DFT results

(101)-oriented α-cristobalite SiO₂ with 4.9 single surface silanol groups per square nanometer, etch step (*O)3SiF + HCOOH(g) → (*O)2SiF(OCHO) + *OH (HCOOH breaking the Si-O back bond), simulation box with 1.63 nm² in-plane area | rev-vdW-DF2//r2SCAN+rVV10 (remark: r2SCAN+rVV10 missed its lab check on barriers) | reaction barrier measured from the adsorbed initial state: 1.44 eV | E(TS) − E(separated reactants): 0.80 eV | E_a,rev: 0.10 eV
an isolated pair of neutral Ge and Nb atoms, lowest electronic state found, relative to the separate atoms | scalar-relativistic PBE0 (remark: not checked against measurements) | pair interaction energy at an interatomic distance of 0.3 Å: 8334.4 eV | pair interaction energy at an interatomic distance of 0.35 Å: 5620.0 eV | pair interaction energy at an interatomic distance of 0.4 Å: 3885.3 eV | pair interaction energy at an interatomic distance of 0.45 Å: 2783.7 eV | pair interaction energy at an interatomic distance of 0.5 Å: 2060.4 eV | pair interaction energy at an interatomic distance of 0.6 Å: 1097.4 eV
aqueous process yielding Si(OH)₃(OP(O)(OH)₂) + SiF₃(OH) from H₃PO₄ + Si(OH)₃(OSiF₃), 1 M undissociated species in pure water, implicit solvent only | PBE0-D3(BJ)/SMD//B3LYP-D4 (remark: checked against only a few measurements) | reaction free energy at 25 °C: 6.8 kJ mol⁻¹
amorphous InGaZnO₄ slab with 5.2 H adatoms per nm² on its originally bare surface, periodic surface cell, 1.16 nm² in area | r2SCAN+rVV10 (remark: a rebuilt layer, which a real surface needn't reach; from a provisional projection; one patch of a glass that a learned potential made) | ICOHP(H-O), mean for added H bonded to 1 O: -9.36 eV | average H–O ICOBI of added H atoms coordinated to 1 O: 0.78
NiSi in #62, Au solute, chemical-potential range limited by precipitation of the pure elements or by vacancies forming spontaneously, without other compounds as competing phases | r²SCAN (remark: not checked against measurements) | activation energy for interstitial diffusion at equilibrium under Ni-rich conditions, referenced to the most stable site: 4.06 eV | activation energy for interstitial diffusion at equilibrium under Si-rich conditions, referenced to the most stable site: 3.81 eV
Si3Ge (P-4m2) with Bi on 6.25% of the Ge sites (7.5×10²⁰ cm⁻³), ordered alloy, periodic array of neutral dopants, at the undoped r2SCAN lattice, no spin-orbit coupling | HSE06 on r2SCAN geometries (remark: this method missed its lab check) | computed host band gap change from the same number of free electrons alone (jellium countercharge, no dopant atoms): -0.038 eV
Ru(0001)-p(2×2)-O (θ = 1/4, hcp sites), Cl atom (bonded to Si) of intact adsorbed SiH2Cl2, coverage 0.99 × 10¹⁴ cm⁻² | RPBE ΔSCF on r2SCAN+rVV10 geometries (remark: its lab check passed, but had no case like this; at best metastable, as a reacted form is lower; the hole is probably overscreened in this small cell; a charge-transfer final state, so the main line may lie higher) | BE(Cl 2p3/2) relative to the Fermi edge with single-line experimental calibration: 200.13 eV
MoOCl₄* → MoCl₄* + O* on Mo(321) precovered with 10.8 O/nm², slab area 1.11 × 10⁻¹⁴ cm² per cell | RPBE//rev-vdW-DF2 (remark: the layer rearranges into a higher form than its reference, and a lower one may exist; it may split as it lands; the barrier may be far too high, as the top wasn't joined to the reactant; no saddle, as the path falls straight to the products) | E_max(proposed path) − E(adsorbed reactant): 0.54 eV
clean copper (111) surface, ordered monolayer of the thiol C7H8S (R-SH → RS* + ½ H2, R = benzyl), areal density 4.55 nm⁻², 2-molecule supercell | optB88-vdW on rev-vdW-DF2 geometries (remark: not checked against measurements; noisy by about 0.05 eV) | WF of the uncoated surface: 5.08 eV
gas-phase electron-impact dissociative ionization IrI₂ + e⁻ → I⁺ + IrI + 2e⁻ | CCSD(T)//ωB97X-D3(BJ) (remark: not checked against measurements; includes a large, rough spin-orbit shift) | thermochemical threshold at 0 K: 13.02 eV
ZnO in P63mc, Ga on Zn's site at the inversion domain boundary of the type IDB* on (10-10), charge +1 | r²SCAN (remark: not checked against measurements) | E_seg at the site nearest the fault plane, negative for binding: 0.050 eV | segregation energy at the lowest-energy site near the fault (negative = bound): -0.087 eV
CsCl-type RuAl(110) / L12 Al3Sc(111) junction, bottom layer named first, 12:5 surface-cell coincidence, residual strain ≤ 1.6%, close-packed rows at 19° to those of the preceding crystal | PBEsol + Landauer transport (remark: the same calculation in r2SCAN missed its lab check on sharp joins of pure metals; an idealized interface) | RA: 1.98 fΩ m² | average electron backscattering probability at the interface for incidence from the lower RuAl: 77.5 % | R̄ for electrons incident from the upper Al₃Sc: 43.9 % | G/A (Landauer): 0.3064 ×10¹⁵ S/m²